Calculated properties

Formula  Space group  Method  Theoretical density [g/cm³]  E_hull (compound itself excluded from the hull) [meV atom⁻¹]  Atomization energy per atom [eV atom⁻¹]
cubic Ca2Bi2O7  Fd-3m  DFT (r2SCAN)  6.50  20  4.44